First-principles data

AgCl<sub>3</sub>FK<sub>2</sub> [Immm]
functional: r2SCAN+rVV10
L*: 38
CIE 1976 a* coordinate: 20
CIE 1976 b* coordinate: 26
chroma (C*<sub>ab</sub>): 33

In<sub>2</sub>Mg<sub>8</sub>Ru [Immm]
functional: DFT-r2SCAN
N(E<sub>F</sub>): 0.40 per eV per atom

BaPPtZn<sub>2</sub> [I4mm]
functional: DFT-r2SCAN
λ<sub>dip</sub> (reflectance): 600 nm
reflectance at the dip minimum: 38 %

MnGaAlSe4 [I-4]
functional: r2SCAN+rVV10
density-of-states mass of conduction electrons: 0.99 m₀
N<sub>c</sub> at 300 K: 2.5e+19 cm⁻³
energy separation to the next conduction band of the same spin: 0.27 eV
hole effective mass m<sub>h</sub>*: 2.2 m₀
valence band DOS mass: 3.5 m₀
VB effective density of states at 300 K: 1.6e+20 cm⁻³

Ag<sub>2</sub>Te<sub>6</sub>TiV<sub>2</sub> [C2/m]
functional: r2SCAN+rVV10
magnitude of m<sub>s</sub>(Ti) with SOC: 0.17 μ_B
magnitude of m<sub>s</sub>(V) with SOC: 2.10 μ_B
net spin magnetic moment including spin–orbit interaction: 4.28 μB per formula unit

CuCr<sub>2</sub>O<sub>7</sub>·2H<sub>2</sub>O [P2<sub>1</sub>/c]
functional: DFT-HSE06
calculated band gap E<sub>g</sub>: 3.44 eV

K<sub>2</sub>LaS<sub>4</sub>Y [P2/m]
functional: r2SCAN+rVV10
electron effective mass m*: 0.67 m₀

Na2MnGeF6 [R3]
functional: r2SCAN+U
mean Mn spin magnetic moment including the spin polarization it induces: 5 μ_B

Ba<sub>2</sub>ISb [R-3m]
functional: r2SCAN+rVV10
Ba 5p orbital occupancy per atom: 6.0
occupied Ba 5p band center relative to the valence band maximum: -13.24 eV
Sb 5s orbital occupancy per atom: 1.8
occupied Sb 5s band center relative to the valence band maximum: -7.23 eV
Sb 5p orbital occupancy per atom: 5.0
occupied Sb 5p band center relative to the valence band maximum: -0.40 eV

HfCeCa2N4 [P2/m]
functional: r2SCAN shifted to the HSE06 gap
zero-frequency electronic refractive index: 2.76
optical dielectric constant: 7.63
real part of the complex refractive index at 589 nm: 3.24
long-wavelength birefringence: 0.277
589 nm birefringence: 0.453
direct absorption onset at α = 1 μm⁻¹: 1.89 eV

NpFe4Al8 [I4/mmm]
functional: DFT-r2SCAN
avg. Bader vol. (Np): 20.8 Å^3
avg. Bader vol. (Fe): 18.9 Å^3
avg. Bader vol. (Al): 11.8 Å^3

AsCaCuO<sub>4</sub> [Imma]
functional: DFT-r2SCAN
avg. Bader vol. (Ca): 11.9 Å^3
avg. Bader vol. (Cu): 13.6 Å^3
avg. Bader vol. (As): 7.7 Å^3
avg. Bader vol. (O): 14.1 Å^3